DFT results

Within r²SCAN+rVV10, a near-interface oxygen interstitial in a-HfO2/ML-MoS2 (0.1 Å into the monolayer MoS2 from interface 2, bonded to 3 Hf at charge +2, bonded to 3 Hf at charge -2, Fermi level at the VBM of monolayer MoS2, against O2 molecules) (remark: one site in one model; includes a wider rearrangement of the stack; the defect moves or rebonds away from this site; not checked against measurements) is found to have a formation energy (charge 0) of -0.84 eV.